First-principles data

Crystal & Symmetry & Case & Method & Remark & Result \\
\hline
bixbyite In2O3 & Ia-3 & Br on O's site, net spin 0 μB at charge +3 and 1 μB at charge +2 & DD-r2SCAN & the host also self-traps holes; from an extrapolated curve; such barriers missed their lab check, and real ones can be far lower & Marcus-theory energy barrier to hole capture, initial charge +2 0.26 eV \\
clean Ru(0001) & - & one impact of a neutral 75 eV Ar atom, 0° off-normal, 0 K slab, initial line of flight 0.77 Å from Ru in the top layer and 1.30 Å from Ru at z = 2.0 Å, depth z positive into the slab from the outermost host atom & r2SCAN molecular dynamics & one trajectory, not a mean & kinetic energy of the projectile at t = 0.7 fs 75.02 eV; kinetic energy of the projectile at t = 4.1 fs 74.95 eV; kinetic energy of the projectile at t = 7.5 fs 74.76 eV; kinetic energy of the projectile at t = 10.9 fs 73.56 eV; kinetic energy of the projectile at t = 14.5 fs 63.56 eV; kinetic energy of the projectile at t = 17.7 fs 32.60 eV \\
transition state of the gas-phase silylation Mo(CH2CHCH2)Cp(CO)2 + SiHCl3 → Mo(SiCl3)Cp(CO)2 + CH3CHCH2 & - & reaction path with spin multiplicity 1 & ωB97X-D3(BJ) & - & magnitude of the imaginary vibrational frequency 908 cm-1; Mo–H bond length (additional bond between the reactants) 1.69 Å; MBO of the extra Mo–H bond between the two reactants 0.58; C–Si bond length (additional bond between the reactants) 3.02 Å; MBO of the extra C–Si bond between the two reactants 0.13; sum of Hirshfeld atomic charges Σq over the fragment from reactant 1 0.23 e \\
amorphous oxide of In and Zn in the atomic ratio 5:1 & - & In atom (neighbours O at 2.08, 2.09, 2.12, 2.17 and 2.19 Å; nearest metal Zn at 3.26 Å; 2.47 Å from the defect) at an O vacancy (charge +2; the missing O was bonded to 3 In; nearest metals In at 2.5 Å, In at 2.6 Å, In at 2.6 Å, In at 3.4 Å and In at 3.4 Å) & r2SCAN ΔSCF & not checked against measurements; a learned potential made the glass; without the cell's charged background, about 0.2 eV higher per unit of positive charge & ΔE$_B$(In 3d) with respect to the pristine-film In average 0.26 eV \\
substitutional vanadium on the silicon site in the vicinity of the polar-face 4H-SiC/SiO$_2$ interface & - & 1.3 Å deep in 4H-SiC from interface 2, SiO$_2$ on the (000$\bar{1}$) C face, 4-fold C-coordinated site & HISS & one site in one model; a metastable level in HSE06; includes a wider rearrangement of the stack; not converged with the cell's size & -2/-3 CTL referenced to the 4H-SiC VBM 3.50 eV \\
F/a-SiO$_2$ at 4.1 F atoms nm⁻² & - & surface Si atom (bonded to 3 O, and to C of the adsorbate; 3.3 Å below the adsorbate-free surface's top heavy atom) beside reacted CF2 (inserted into a surface Si-O bond), coverage 0.69 × 10¹⁴ cm⁻² & r2SCAN on r2SCAN+rVV10 geometries & one small patch, and a learned potential made the glass; the surface is metastable, as it has a lower form; other products may be lower & Bader charge on Si in the ground state 3.12 e; Bader charge of Si with the core hole (hole charge included) 3.01 e \\
cubic Y$_2$O$_3$ & Ia$\bar{3}$ & $\mathrm{Ge_{Y}}$-$\mathrm{N_{O}}$ associate, charge +1, C1 symmetry, local vibrational mode: the highest of 4 & r2SCAN & - & fraction of the mode's kinetic energy localized on the defect's N atom 0.35; fraction of the mode's kinetic energy on one O atom 3.03 Å from the defect N atom 0.33; fraction of the mode's kinetic energy on one O atom 2.85 Å from the defect N atom 0.21; mode KE fraction on one Ge (1.86 Å from defect N) 0.03; tilt of the defect N atom's oscillation direction away from ⟨111⟩ 8 deg \\
the reaction Ir(CH2CHCH2)3* → Ir(CH2CHCH2)2(CH2CCH2)* + H* on Ir(111) precovered with 3.7 NH per nm² & - & 1.61 nm² cell & optB88-vdW//rev-vdW-DF2 & the same calculation in rev-vdW-DF2 missed its lab check on clean surfaces' barriers; counts from the reactant's rearranged layer; the top may be too high, as its layer is in a higher form than the reactant's; the search may have missed a lower arrangement of the layer; the barrier may be too low, as DFT didn't follow the whole path; it binds differently on the clean surface & change in transition-state energy from the clean surface, with both energies relative to the gas 0.57 eV \\
a free-standing (101) film of 6 cation layers cut from tetragonal (P42/nmc) ZrO2 & - & indexed on a 3.6 × 3.6 × 5.2 Å cell, with 2 H2O taken up on each face, doped with 1 Ge for Zr per 45 Å² cell, dopants in the middle layers & LDA on r2SCAN+rVV10 geometries & not checked against measurements & E$_{sol}$ (from rutile GeO$_2$, releasing m-ZrO$_2$) 0.357 eV per Ge \\
ZrO$_2$($\bar{1}$11) (monoclinic phase, bare surface) & - & etch step *ZrBr + HBr(g) → *ZrBr-Br + H (on 1 O), where Br is shared with Zr (HBr splitting its H-Br bond; once the site has reacted with 1 HBr), cell area 1.33 nm² & r2SCAN+rVV10 & not checked against measurements; other bonds change too; the product isn't quite the equation's & ΔE from the separated reactants to the product -1.13 eV \\
amorphous oxide of In and Ga in the atomic ratio 1:2 & - & O atom (bonded to 1 In and 2 Ga; 3.99 Å from the defect) at an O vacancy with one H 4.3 Å away (charge +1; as H on metal; the missing O was bonded to 1 In and 2 Ga; the metals nearest to the vacant site are Ga at 1.9 Å, In at 2.0 Å, Ga at 2.3 Å, In at 2.9 Å and Ga at 3.5 Å) & r2SCAN & such values missed their lab check; a learned potential made the glass & ¹⁷O C_Q 3.93 MHz; η (EFG) 0.28 \\
uncoated wurtzite-phase ZnO (10$\bar{1}$0) & - & ordered monolayer of the thiol C6H5F9S (R-SH → RS* + H*, R = 1H,1H,2H,2H-perfluorohexyl, H* on a surface anion), Γ = 2.98 molecules nm⁻², 1/cell & r2SCAN+rVV10 on rev-vdW-DF2 geometries & not checked against measurements & SAM formation energy per molecule vs the unfunctionalized surface and gas-phase precursor (negative if exothermic) -2.57 eV \\
V$_2$AlC & P6$_3$/mmc & MAX phase, shear system (0001)[1$\bar{1}$00], all other stress components held at zero & r2SCAN & - & change in volume when sheared to 1.4% strain 0.0 %; change in volume when sheared to 3.5% strain 0.1 %; change in volume when sheared to 7% strain 0.4 %; change in volume when sheared to 8.8% strain 0.6 %; change in volume when sheared to 10.5% strain 0.9 %; change in volume when sheared to 12.2% strain 1.2 % \\
nitrogen dangling bond with three Al neighbours plus an added F atom, near the interface of an Al$_2$O$_3$ on Al$_{0.25}$Ga$_{0.75}$N(0001) stack & - & N-face Al$_{0.25}$Ga$_{0.75}$N(000$\bar{1}$)/Al$_2$O$_3$, interface no. 2, 1.3 Å on the Al$_{0.25}$Ga$_{0.75}$N side & r2SCAN & one site in one model; the site was built around H, so may be tight; a lower structure may be missing; the passivant doesn't stay bonded at the defect; the defect moves or rebonds away from this site; not checked against measurements & passivation reaction energy relative to F$_2$ molecules, with the Fermi level at Al$_{0.25}$Ga$_{0.75}$N midgap (negative if exothermic) -1.84 eV; passivation reaction energy (negative if exothermic) from HF, releasing 1/2 H$_2$, Fermi level at mid-gap of Al$_{0.25}$Ga$_{0.75}$N 0.98 eV \\
an N vacancy near the interface of Si3N4 on Si(001) & - & 2.1 Å into the amorphous Si3N4 from interface 1 & r2SCAN & one site in one model; one charge is only metastable; the same calculation in HSE06 missed its lab check & E$_t$ − E$_v$ (0/-1), Si 0.99 eV \\
protolytic cleavage of a ligand from WCl$_5$ by CH$_3$C(O)OH yielding W(CH$_3$C(O)O)Cl$_4$ and HCl in the gas phase & - & - & PW6B95-D3(BJ)//ωB97X-D3(BJ) & the same calculation in ωB97M-V missed its lab check on transition metals' reaction enthalpies; strong spin-orbit coupling is left out & enthalpy change of the reaction at 298 K -34.2 kJ mol⁻¹ \\